Simulation summary

Within r²SCAN + spin-orbit coupling, NiRh₄Ir (C2/c) is found to have a magnetocrystalline anisotropy constant of 0.84 MJ/m³, a magnetocrystalline anisotropy energy of 0.14 meV per magnetic atom, a magnetocrystalline anisotropy field μ₀H_A of 5.8 T, a hardness parameter κ of 2.83 and a theoretical maximum energy product of 26 kJ/m³.
Within r²SCAN + spin-orbit coupling, Li4Ca3Cr2N6 (C2/m) is found to have a m_L(Cr) with the spin axis along [1 0 −0.13] of -0.019 μ_B.
Within r2SCAN, CaLaMgAg (P4mm) is found to have a Curie temperature of 27 K, a magnetic ordering temperature in the mean-field approximation of 58 K, a Weiss constant θ of 58 K and a magnon bandwidth of 207 meV.
Within HSE06 on a learned potential's paths, Vac_Cl migration in potassium chloroplatinite (K₂PtCl₄) (P4/mmm) (ion charge: -1, path: the easiest) is found to have an activation barrier for hopping of 0.49 eV.